DFT results

formula & system & functional & remark & log₁₀(k_TST/s⁻¹) per bond (80 °C, [etchant] = 1 M) \\
\hline
aqueous cleavage of the Ge-S bond of Ge(OH)3-SGeH3 (a cluster model of sulfur-passivated germanium) by HF & 1 M etchant, 3 more waters treated explicitly, associative channel & r2SCAN-D4/SMD//B3LYP-D4 & this method missed its lab check; the change with temperature is unreliable & 3.1 \\